Simulation summary

Ta3B2 in P4/mbm was studied in r2SCAN, where its electronic DOS in a window of about ±0.4 eV centered on the Fermi energy equals 0.263 states/eV per atom. Within HSE06, VZnHgGa in Pmmm is found to have a calculated VBM–CBM gap of 0.00 eV. A (110) surface slab of TlFrCl3 (thickness ~8 Å, Br replacing the outermost Cl atoms) was studied in HSEsol, where its calculated VBM–CBM gap equals 2.45 eV. A neutral missing boron atom (site 1 of 5) in Al3B5N5P3 in Cm (pure-element reservoirs, 32-atom supercell) was studied in vdW-DF-cx (remark: doubtful: it includes the strain energy of another functional's geometry), where its E_f equals 3.88 eV.